Simulation summary

r2SCAN+rVV10 predicts that Nb3SbS6 (space group R3m) has a density of states at the Fermi energy of 0.29 per eV per atom.
DFT (r2SCAN) gives InSi (space group P-3m1, no. 164) a density of states at the Fermi energy of 0.20 per eV per atom.
r2SCAN+rVV10 predicts that ScC3Bi4 (space group P3, no. 143) has a density of states at the Fermi energy of 0.17 per eV per atom.
r2SCAN+rVV10 predicts that CrVTe4 (space group P2/m, no. 10) has a density of states at the Fermi energy of 0.23 per eV per atom.
r2SCAN+rVV10 gives Y3RuSb6 (space group P2_1, no. 4) a density of states at the Fermi energy of 0.11 per eV per atom.
DFT (r2SCAN) predicts that Co2In2Si3 (space group P-3m1, no. 164) has a density of states at the Fermi energy of 0.33 per eV per atom.
r2SCAN+rVV10 predicts that La3As4 (space group P2_1/m, no. 11) has a density of states at the Fermi energy of 0.262 per eV per atom.
DFT (r2SCAN) predicts that Mn3FeB16 (space group P2/m, no. 10) has a density of states at the Fermi energy of 0.11 per eV per atom.
DFT (r2SCAN) predicts that BaTi2PdAs4 (space group Pbcm, no. 57) has a density of states at the Fermi energy of 0.325 per eV per atom.
DFT (r2SCAN) gives Cu5MoO4 (space group P-1, no. 2) a density of states at the Fermi energy of 0.173 per eV per atom.